Computed values

PBEsol on HSE06 geometries predicts that Cl on C's site next to interstitial F in 4H-SiC (space group P63mc) (4H polytype, charge +1, spin 1/2, on the hexagonal site of C, about C1 symmetry, nucleus: Si with 4 C at 1.88 to 1.90 Å and 1 Si at 2.63 Å, 2.63 Å from the atom with the most spin) (remark: rough, as it's sensitive to the k-mesh; the isotropic part lacks core polarization) has an isotropic ²⁹Si hyperfine coupling a of -38.4 MHz and an axial ²⁹Si hyperfine coupling b (A∥ = a + 2b) of -1.28 MHz.

RPBE gives C diffusion along the coincidence interface of Cu(111) with W(110) (10:8 surface unit cells, twist angle 5.3°, in-plane strain in W of -0.3% and -2.3%) (remark: the same calculation in r2SCAN missed its lab check; an idealized interface) a segregation energy from its most stable site in bulk Cu (negative if bound) of -1.99 eV.

PBEsol gives Sc at the coincidence interface of Mo(001) with TiN(001) (one solute atom per 0.79 nm², matched at 8:9 surface cells, rotated by 45°, TiN strained by -0.7% and -0.7%) (remark: the same calculation in r2SCAN missed its lab check; an idealized interface, with no sites tried inside the TiN) a Rice-Wang change in the work of separation per solute atom (negative if embrittling) (solute on the Mo fracture surface) of -0.50 eV.

TASK gives Ga-vacancy defect near the interface of a pseudomorphically strained Al0.25Ga0.75N epilayer on GaN(0001) (1.6 Å deep on the Al0.25Ga0.75N side of interface 1 with Ga-polar (0001) GaN, 4 N neighbours) (remark: one site in one model; the defect moves or rebonds away from this site; the same calculation in HSE06 missed its lab check) an effective correlation energy U (charge +3) of 1.03 eV.

PBEsol on r2SCAN+rVV10 geometries gives a free-standing α-Ga2O3(11-20) slab (corundum, R-3c) with 4 cation layers (indexed with a = 5.0 Å, b = 5.0 Å, c = 13.4 Å, no adsorbates) (remark: not checked against measurements) a magnitude of the difference between its faces' vacuum levels of 0.00 eV.

ωB97X-D3(BJ) gives gaseous Rh(PH2)(CO)2 a dipole moment of 1.12 D.

r2SCAN+rVV10//rev-vdW-DF2 gives the elementary reaction SiCl2CH3* → CH3* + SiCl2* on the Sc–Si termination of ScSi(010) (indices for a cell with c < a < b) (remark: the same calculation in rev-vdW-DF2 missed its lab check; only an estimate, as no saddle converged) an activation barrier from the adsorbed reactant of 0.73 eV.

transition-state theory on r2SCAN+rVV10 predicts that Co on Pt(111)-supported pseudomorphic bilayer Ru (one adatom) (remark: not checked against measurements; the added element's arrangement is assumed) has a rate per path of hopping in the easiest direction (25 °C) of 1.2e+08 s⁻¹, a rate per path of hopping in the easiest direction (100 °C) of 9.8e+08 s⁻¹, a rate per path of hopping in the easiest direction (250 °C) of 1e+10 s⁻¹ and a rate per path of hopping in the easiest direction (400 °C) of 3.8e+10 s⁻¹.

ωB97M-V//ωB97X-D3(BJ) predicts that the gas-phase protolysis NbCp(CO)4 + HCOOH → Nb(HCOO)(CO)4 + CpH (remark: this method missed its lab check on activation energies) has an activation enthalpy at 298 K (from separated reactants, singlet path) of 155.0 kJ/mol.

r2SCAN gives Cu at the coincidence interface of Rh(111) with Ti(0001) (most stable site, one solute atom per 1.00 nm², matched at 16:13 surface cells, rotated by 13.9°, Ti strained by 1.6% and 1.6%) (remark: an idealized interface, with no sites tried inside the Ti; a lower structure may exist) a shortest Cu-Rh distance from the solute of 2.62 Å, a Bader charge of the Cu solute of 0.22 e, a Hirshfeld magnetic moment of the Cu solute of 0.00 μB and a Voronoi volume of the Cu solute of 13.6 Å³.

r2SCAN+rVV10 gives a C atom (bonded to 2 H, N and C; C-N 1.52 Å, C-C 1.52 Å; one of 3 alike) of intact adsorbed SiH2(NEt2)2 on clean (0001) surface of β-Si3N4 (coverage 0.67 × 10¹⁴ cm⁻²) (remark: the surface is metastable, as it has a lower form; partly dissociated, with a bond stretched by over 18%; at best metastable, as a reacted form is lower) a bond length C-H of 1.09 Å and a height above the adsorbate-free surface's top heavy atom of 2.5 Å.

r2SCAN predicts that interstitial H near the interface of SiO2 on relaxed Si0.75Ge0.25(001) (5.8 Å into the amorphous SiO2 from interface 2, bonded to 1 O at charge +1, bonded to 1 Si at charge -1, Fermi level at the VBM of Si0.75Ge0.25, against H2 molecules) (remark: one site in one model; its depth differs with its charge; not checked against measurements) has a formation energy (charge +1) of 1.53 eV and a formation energy (charge -1) of 1.91 eV.

r2SCAN ΔSCF on HSE06 geometries predicts that an O atom (bonded to 3 Hf at 2.02 to 2.15 Å; 0.5 Å from the defect's centre; 2.3 Å into the amorphous HfO2 from the interface) at an O vacancy (charge +2; 1.9 Å into the amorphous HfO2 from the interface) in a stack of a-HfO2/a-InGaZnO4 stack (remark: atoms' shifts narrowly missed their lab check; one small model of the interface; includes a wider rearrangement of the stack; atoms move off their sites; the defect has rebonded away from its first site) has a core-level O 1s binding-energy shift (relative to the same atom without the defect) of 1.09 eV.

LAK on r2SCAN geometries predicts that an O atom (bonded to 4 In; 3.08 Å from the defect) at an O vacancy holding two H (charge 0; as two H on metals; the missing O was bonded to 1 In and 2 Zn; nearest metals Zn at 1.9 Å, In at 2.1 Å, Zn at 2.1 Å, Zn at 2.8 Å and Zn at 3.0 Å) in non-crystalline In–Ga–Zn oxide with [In]:[Ga]:[Zn] = 5:1:6 (remark: such values missed their lab check; a learned potential made the glass; includes a lasting rearrangement of the glass) has a quadrupole coupling C_Q of ¹⁷O of -1.79 MHz.

RPBE gives a single Cr atom adsorbed on Ag(100) (remark: the same calculation in r2SCAN+rVV10 missed its lab check on metal adatoms) an adsorption energy from the free atom (negative if bound) of -1.631 eV.

r2SCAN + T-matrix predicts that the arsenic monovacancy (V_As) in B3 AlAs (charge state +1) (remark: not checked against measurements; the defect's scattering is probably a little low; a charged defect's resonance can depend on the cell's size; a lower structure may have been missed; this charge state may not be the stable one; rough, as an atom is too loosely held to be harmonic) has a lowest resonant phonon-scattering frequency (sharp or broad, from the scattering phase shifts) of 1.4 THz.

PBEsol ΔSCF on r2SCAN geometries predicts that Ca on Zr's site next to interstitial H in monoclinic ZrO2 (space group P21/c) (charge -1, atom: O with 3 Zr at 2.10 to 2.21 Å and 1 Ca at 2.29 Å, 2.3 Å from the defect) (remark: such values missed their lab check) has a core-level O 1s binding-energy shift (relative to the same site in the perfect crystal) of -0.56 eV and a core-level O 1s binding-energy shift (relative to the mean over O's sites in the perfect crystal) of -0.33 eV.

RPBE//rev-vdW-DF2 gives HCOO adsorbed on Ir(211) precovered with 12.8 F per nm² (1.09 nm² cell) (remark: the same calculation in rev-vdW-DF2 missed its lab check on clean surfaces) a formation energy (against H2O(g), CH4(g) and H2(g)) of 3.40 eV and a change in adsorption energy from the clean surface (positive if weaker) of 2.21 eV.

LDA gives polar orthorhombic ZrO2 (Pca2₁) with C on 1.56% of anion sites, charge-compensated by vacancies on 1.56% of O sites (fully relaxed Zr32CO62 supercell) (remark: not checked against measurements) a Hill bulk modulus of 230 GPa and a Hill shear modulus of 101 GPa.

ωB97X-D3(BJ) predicts that the gas-phase abstraction Rh(EtCp)(cod) + OH → Rh(cyclo[CH2CH2CHCHCH2CHCHCH])(EtCp) + H2O (cod: 1,5-cyclooctadiene) has a C-H distance (reacting bond in the first reactant) of 1.10 Å, a C-H Mayer bond order (reacting bond in the first reactant) of 0.93, a Hirshfeld charge on the Rh in the first reactant of 0.35 e and a Hirshfeld charge on the C at the reaction site in the first reactant of -0.08 e.

rev-vdW-DF2 gives the dissociation of adsorbed SiH3Cl into adsorbed SiH2Cl and H on Ni/Si-terminated NiSi(111) with 7.8 preadsorbed Ni atoms per nm² (supercell area of 1.16 nm²) (remark: this method missed its lab check on clean surfaces' barriers; an adsorbed state may be short-lived; it may split as it lands; the saddle is mainly another motion than the bond's breaking) an activation barrier from the adsorbed reactant of 0.00 eV.

HSE06 on r2SCAN geometries gives a Zn atom (bonded to 3 O and 2 H; to 4 O without the defect; 1.70 Å from the defect) at an O vacancy holding two H (charge 0; as two H on metals; the missing O was bonded to 2 Ga and 1 Zn; nearest metals Zn at 1.7 Å, Ga at 2.3 Å, Ga at 2.3 Å, Zn at 3.4 Å and Ga at 3.4 Å) in amorphous Ga-Zn oxide (Ga:Zn = 1:2) (remark: such values missed their lab check; a learned potential made the glass) a quadrupole coupling C_Q of ⁶⁷Zn of 12.3 MHz.

r2SCAN+rVV10 predicts that the reaction Sn(C2H5)4* → Sn vacancy + Sn(C2H5)4(g) at a top Sn atom (originally bonded to 6 F) on (001) SnF4 (1.65 nm² supercell) (remark: not checked against measurements; a ligand is more a radical than an anion; a state is an ion pair, not a neutral adsorbed molecule; a state may be metastable; its electronic state is in doubt) has a desorption energy of the etch product of 1.04 eV.

r2SCAN predicts that a vacancy of Ge next to interstitial H in alpha-quartz GeO2 (space group P3121) (charge -3, atom: Ge with 5 O at 1.78 to 1.92 Å and 1 Ge at 2.69 Å, 1.9 Å from the defect) has a Bader charge of Ge (ground state) of 2.49 e and a change in the Bader charge of Ge (from the perfect crystal) of -0.03 e.

ωB97M-V//ωB97X-D3(BJ) predicts that the reactant complex of the gas-phase protolysis ZnCl2 + (CH3)3CNH2 → Zn((CH3)3CNH)Cl + HCl (singlet state) (remark: not checked against measurements) has an enthalpy at 298 K relative to the separated reactants of -109.7 kJ/mol.

PBEsol gives the band of the bend of SiH bonded to C and two Si (mixed with the C-Si stretch of SiH bonded to C and two Cl; skeletal bend at C bonded to four Si; the higher in wavenumber of 2 such; one mode per cell) at the reacting site after the step SiH2Cl2(g) → SiHCl2* + H* (at the two atoms of one dimer (bare Si and bare C)) on clean Si(001)-(2×1) surface (2.4 nm² surface cell) (remark: not checked against measurements; the product may have lower forms) an infrared intensity (per cell, field normal to the surface) of 3.8 km/mol.

r2SCAN gives a •N≡Ga2Al dangling bond with an added H, near the interface of Si3N4 on polar-face Al0.25Ga0.75N (depth 1.0 Å in the Al0.25Ga0.75N, N-polar (000-1) face against Si3N4, interface 2) (remark: one site in one model; a nearby site is lower; a lower state of another sort isn't counted; a lower structure may be missing; a form with H as a separate proton is probably lower; not checked against measurements) a binding energy (positive if bound) relative to interstitial H 5.8 Å into the Al0.25Ga0.75N (Fermi level at the VBM of Al0.25Ga0.75N) of 0.66 eV.

ωB97M-V//r2SCAN+rVV10 gives the reaction O-H* + O-SiMe2Cl* → (O)2SiMe2* + HCl (later ligand exchange; following O-H* + SiMe2Cl2 → O-SiMe2Cl* + HCl; the grafted Si is bonded to one O of the surface) on amorphous SiO2 surface with an OH density of 4.1 nm⁻² (1.45 nm² supercell) (remark: not checked against measurements; one patch of a glass that a learned potential made) a reaction energy (to the separated products) of 0.52 eV, a reaction energy (to the adsorbed products, before desorption) of 0.25 eV and a desorption energy of the gaseous product of 0.27 eV.

HSE06 + one-dimensional multiphonon theory predicts that Sc on Ga's site next to interstitial N in wurtzite GaN (space group P63mc) (net spin 1 μB at charge 0 and 0 μB at charge -1) (remark: such values missed their lab check badly, and real capture can be far faster) has a direct multiphonon capture cross-section at 300 K (electron capture at charge 0) of 7.4e-15 cm², a direct multiphonon capture cross-section at 150 K (electron capture at charge 0) of 1.2e-14 cm², a direct multiphonon capture cross-section at 450 K (electron capture at charge 0) of 5.3e-15 cm², a direct multiphonon capture coefficient at 300 K (electron capture at charge 0) of 1.9e-07 cm³/s and an activation energy of the capture cross-section near 300 K (electron capture at charge 0) of -0.02 eV.

rev-vdW-DF2 gives the band of the up-and-down vibration of H bonded to three Ru (one mode per cell) at the reacting site after the step Et* → CH2=CH2* + H* (earlier: Et is adsorbed alone) on clean Ru(0001) surface (1.0 nm² surface cell) (remark: not checked against measurements; the product may have lower forms) an infrared intensity (per cell, field normal to the surface) of 0.1 km/mol.

optB88-vdW on rev-vdW-DF2 geometries gives an ordered monolayer of the carboxylic acid C12H24O3 (R-COOH → RCOO* + ½ H2, R = 11-hydroxyundecyl) on bare Au(111) surface (molecules packed at 3.92 per nm², 2 to a cell) (remark: this kind of calculation missed its lab check; such changes were mostly too negative; noisy by about 0.05 eV; without the herringbone reconstruction) a change in work function on coating of -0.29 eV.

r2SCAN+rVV10 predicts that the reaction CH3* + H* → CH4(g) (recombinative desorption) at neighbouring atoms of two dimers in one row (Ge-CH3 and Sn-H) on H/Ge(001)-(2×1), H-covered everywhere but the reaction site (2.56 nm² supercell) has a zero-point correction to the activation barrier of -0.09 eV and a zero-point correction to the reaction energy (to the separated products) of 0.04 eV.